Computed values

monoclinic B3N4Sc (space group Cm) / rev-vdW-DF2 / mean Sc-site bond distance (CN = 4) 2.121 Å
monoclinic KS2Sc (space group C2) / r2SCAN / mean Sc-site bond distance (CN = 4) 2.444 Å